| Formula | Space group | System | Method | Remark | Result |
|---|---|---|---|---|---|
| Al₇InN₈ | Cm | W(Al), an ordered alloy, on the 4b site with 4 N neighbours at a mean 1.90 Å | r2SCAN with HSE06 band edges | such peaks were too low in GaN | free-to-bound emission peak (radiative hole capture, initial q = +1) 1.54 eV |
| AsB | F-43m | intrinsic stacking fault on (111), under 2% tensile biaxial strain in the plane | PBEsol on r2SCAN geometries | - | electron potential-energy step across the fault, towards the cation face -0.075 eV |
| single Ru adatom on a single pseudomorphic layer of Co on Rh(111) | - | - | transition-state theory on r2SCAN+rVV10 | not checked against measurements; it's partly embedded in the top layer; functionals disagree on its spin; the added element's arrangement is assumed; the prefactor is assumed, and may be tenfold off | hop frequency per pathway in the easiest direction at 25 °C 1.4e+10 s⁻¹; hop frequency per pathway in the easiest direction at 100 °C 6.1e+10 s⁻¹; hop frequency per pathway in the easiest direction at 250 °C 3.4e+11 s⁻¹ |
| loss of one H atom from adsorbed CH₃CCHC to the Ni(111) surface, leaving CH₂CCHC* and H* | - | - | harmonic transition-state theory on rev-vdW-DF2 | this method missed its lab check on barriers | log10 of the rate constant of the forward reaction in s⁻¹ at 200 °C 9.1; log10 of the rate constant of the forward reaction in s⁻¹ at 300 °C 9.7; log10 of the rate constant of the forward reaction in s⁻¹ at 400 °C 10.1; log10 of the reverse rate coefficient in s⁻¹ per surface site at 300 °C, for unit coverages of the reacting species 8.6 |
| HfO₂ + 6.25 at.% Al (cation basis), orthorhombic Pbca, antipolar, with 1.56% of O sites empty to balance the dopant charge | - | clamped to the polar phase's (111) plane at +3% biaxial strain, in its own lowest orientation, one quasi-random Hf30Al2O63 cell | r2SCAN+rVV10 | - | average volume per cation 33.68 Å³; σ_in-plane, mean (+ tensile, − compressive) 10.3 GPa |
| SrSnO₃ with the perovskite structure | - | (001) film at -2% biaxial strain, space group P21/m | r2SCAN+rVV10 | not checked against measurements | deformation energy vs. the unstressed lattice 47.3 meV per formula unit; mean of the two in-plane principal stresses (tension taken as positive) -5.6 GPa |
| amorphous form of InGaZnO₄ | - | In atom (bonded to 5 O; 3.78 Å from the defect) at an O vacancy holding one H (charge -1; as H on metal; the missing O was bonded to 1 In, 1 Ga and 1 Zn; nearest metals In at 1.5 Å, Ga at 1.6 Å, Ga at 2.6 Å, Ga at 3.5 Å and Ga at 3.6 Å) | LAK on r2SCAN geometries | such values missed their lab check, which had only other elements; a learned potential made the glass; the structure isn't a minimum in HSE06; metals trap two of the electrons, and in HSE06 such forms are almost never as stable as charge +1 | C_Q (e²qQ/h) of ¹¹⁵In 245 MHz |
| Si(001)-(2×1):H with non-rebonded SB steps | - | reaction H* + H* → H2(g) (recombinative desorption) at two neighbouring atoms of a step's edge (Si-H and Ge-H), 4.73 nm² cell | HSE06-D3(BJ)//r2SCAN+rVV10 | r2SCAN+rVV10 missed its lab check on barriers; a spin crossing wasn't calculated; a state with two lone dangling bonds may have a lower, spin-polarized form; includes a rearrangement after desorption | energetic span δE, max(E_j − E_i) with state j after state i, desorption included 2.19 eV |